ZnNiPd2Sc4 [R-3m, no. 166], substitutional Ag on the Zn site (AgZn), 1 of 4 replaced | MACE-MPA-0 (machine-learned potential) | substitutional energy 0.19 eV
Ti3Zr3Ge2Si [P31m, no. 157], substitutional Sb on the Ge site (SbGe), 1 of 12 replaced | PBEsol | substitutional energy 0.16 eV